Q: What does r²SCAN give for the (11-20) facet of Co3Zn (R-3m) (t_film = 7.5 Å)?
A: The work function Φ is 4.36 eV.

Q: What does r²SCAN+rVV10 give for the (001) facet of Fe2Co3Ni4 (C2/m) (t_film = 10.5 Å)?
A: The work function Φ is 4.73 eV.

Q: What does r²SCAN give for the (0001) facet of Ti4Co3 (P63/m) (t_film = 4.2 Å)?
A: The work function Φ is 3.18 eV.

Q: What does r²SCAN give for the (10-10) facet of ScAuIn (P63/mmc) (t_film = 4.1 Å)?
A: The work function Φ is 3.17 eV.

Task: estimate the rVV10 result for a sheet of ZrCl (P-3m1) (2L).
Answer: work function Φ 4.68 eV

Q: What does r²SCAN give for the (110) facet of Fe3Co2 (P4/mmm) (t_film = 4.0 Å)?
A: The work function Φ is 4.70 eV.

Task: estimate the DFT-LDA result for the (10-11) facet of D019 WIr3 (t_film = 6.4 Å).
Answer: work function Φ 4.94 eV

Task: estimate the DFT-LDA result for the (110) facet of CrMn2Si (Fm-3m) (t_film = 5.9 Å) (remark: doubtful).
Answer: work function Φ 4.90 eV

Task: estimate the GGA-PBEsol result for the (110) facet of B2 LiTl (t_film = 12.1 Å).
Answer: work function Φ 3.63 eV

Q: What does vdW-DF2 give for the (001) facet of Ca8Y (I4/mmm) (t_film = 10.9 Å)?
A: The work function Φ is 2.92 eV.

Task: estimate the optB88-vdW result for the (10-10) surface of Mg6RhBi2 (P-62m) (14.0 Å film).
Answer: work function Φ 3.55 eV

Q: What does BEEF-vdW give for a Bi_S center (site 1 of 3) in a sheet of ZrSnTeS3 (1/18 substitution) (remark: doubtful)?
A: The work function Φ is 5.40 eV.

Task: estimate the r²SCAN+D3(BJ) result for the (010) surface of La2Cu2O5 (Pbam) (5.2 Å film) (remark: doubtful).
Answer: work function Φ 4.10 eV

Q: What does r²SCAN give for a (110) film of WNi2 (thickness ≈ 11 Å, indexed as {111} in the underlying cubic cell)?
A: The work function Φ is 5.10 eV.

Task: estimate the r²SCAN result for the (100) facet of Y3IrO (Cmcm) (t_film = 5.5 Å).
Answer: work function Φ 3.14 eV

Task: estimate the optB86b-vdW result for a (001) film of VCuAl (thickness ≈ 8 Å, Au substituted for the outermost Cu).
Answer: work function Φ 5.10 eV

Task: estimate the HISS result for a (100) film of SrCu2As2 (about 11 Å thick (on the ordered crystal's own axes), with Pd for the outermost Cu).
Answer: work function Φ 4.37 eV

Task: estimate the GGA-PBEsol result for the (11-20) facet of GeSi5C2 (P3m1) (t_film = 8.4 Å).
Answer: work function Φ 4.63 eV

Task: estimate the r²SCAN result for the (110) facet of Sr3CaZn2 (P4mm) (t_film = 5.4 Å).
Answer: work function Φ 2.65 eV

Task: estimate the r²SCAN+SOC result for the (001) facet of Au2Ag3Zn6 (C2/m) (t_film = 10.0 Å).
Answer: work function Φ 4.55 eV

Q: What does r²SCAN+SOC give for the (100) facet of B19 NbPt (t_film = 11.5 Å)?
A: The work function Φ is 4.72 eV.

Q: What does HSE give for the (101) facet of Mg5Pt3 (I4/mcm) (t_film = 11.7 Å)?
A: The work function Φ is 3.65 eV.

Task: estimate the HSE result for the (11-20) facet of Ni3Ag3Sn2 (R-3m) (t_film = 10.9 Å).
Answer: work function Φ 4.52 eV

Q: What does rVV10 give for a sheet of TaW4S8Se2 (Cm) (2L)?
A: The work function Φ is 5.68 eV.